Simulation summary

r2SCAN gives the Ta-doped (11$\bar{2}$4)[1$\bar{1}$00] symmetric tilt GB in hcp Ru (substituting for Ru 1.2 Å from the boundary plane, one solute atom per 0.65 nm²) (remark: this method missed its lab check) an E$_{seg}$ relative to a substitutional site in bulk Ru (negative if bound) of -0.08 eV.
r²SCAN with spin–orbit coupling + Boltzmann transport with a constant relaxation time gives Hg1 Mg2 (Pnma) (r2SCAN structure, axes b < a < c) (remark: the same calculation in r2SCAN missed its lab check on Hall coefficients for a constant mean free path; the mean Hall coefficient's sign depends on the scattering that is assumed) a low-field Hall coefficient R$_{0}$ for H ∥ a at T = 295 K of 1.64 ×10⁻¹⁰ m³/C, an ordinary R$_{H}$ (B ∥ b, B → 0, 295 K) of -1.26 ×10⁻¹⁰ m³/C, a low-field ordinary Hall coefficient R$_{H}$ at 295 K for B ∥ c of 2.15 ×10⁻¹⁰ m³/C and an orientationally averaged weak-field ordinary Hall coefficient at 295 K of 0.841 ×10⁻¹⁰ m³/C.
r²SCAN+rVV10 gives a surface O atom (bonded to 3 Zr, and to Hf of the adsorbate; 1.1 Å below the adsorbate-free surface's top heavy atom) beside the adsorbed product of the step O-H* + HfCl4 → O-HfCl3* + HCl on surface-hydroxylated m-ZrO$_{2}$($\bar{1}$11) (4.5 OH_br/nm²) (coverage 0.75 per nm²) (remark: the product may have lower forms) a minimum O–Zr bond length of 2.16 Å, a maximum O–Zr bond length of 2.34 Å and a r(O_surf–Hf_ads) of 2.13 Å.
PBE0-D3(BJ)//ωB97X-D3(BJ) gives the gas-phase DEA reaction SeI$_{3}$ + e⁻ → SeI$_{2}$⁻ + I (remark: not checked against measurements) a minimum energy thermochemically required for the reaction at 0 K of -1.97 eV.
rev-vdW-DF2 gives TaF* + NH$_{3}$* formation from Ta(NH$_{3}$)F* on the (10$\bar{1}$1) plane of ε-TaN with a terminating N layer (remark: the barrier may be too low, as DFT didn't follow the whole path; the saddle is mainly another motion than the bond's breaking) a Ta-N bond length in the transition state (breaking bond) of 2.67 Å, a transition-state imaginary-mode wavenumber with immobile slab atoms, sign dropped of 94 1/cm, a q$_{ads}$(TS), net Bader charge of 0.86 e and a ZPE correction to E$_{a}$,fwd of -0.02 eV.
rev-vdW-DF2 gives NH2 adsorbed on Ir(111) precovered with 1.9 (EtCp) per nm² (1.61 nm² cell) (remark: this method missed its lab check on clean surfaces; the clean surface's cell may differ in width) a change in adsorbate binding energy from the clean surface (positive = weakened, negative = strengthened) of 0.31 eV.
HSE06 ΔSCF on r²SCAN+rVV10 geometries gives an N atom (bonded to 2 C and Al; one of 2 alike) of intact adsorbed Al(NMe2)3 on amorphous Al$_{2}$O$_{3}$ surface with OH at an areal density of 7.2 nm⁻² (coverage 0.90 per nm²) (remark: its lab check passed, but had no case like this; one small patch, and a learned potential made the glass; the surface is metastable, as it has a lower form; at best metastable, as a reacted form is lower; a bond of the surface opens) a N 1s BE (vs. E$_{vac}$ of the adsorbate-free surface, one-point calibration to experiment) of 402.75 eV.
r²SCAN+rVV10 gives a short-circuited HfN(111)/AlN(0001)/HfN(111) capacitor with a wurtzite film and Hf-terminated electrodes (8 cation planes thick, rock-salt HfN strained to fit the film, abrupt single-domain model) (remark: not checked against measurements) a fraction of the bulk out-of-plane polarization retained at the center of the film of 103 %.